Simulation summary

H/diamond(111), neutral S atom on C's site, surface supercell of 0.88 nm² by rev-vdW-DF2//r²SCAN+rVV10 (remark: r2SCAN+rVV10 missed its lab check; a carrier lies partly on the slab's underside; its electronic state is in doubt; the dopant has lost some of that site's bonds) => segregation energy from the eighth atomic layer to the third atomic layer (negative if favourable) -1.92 eV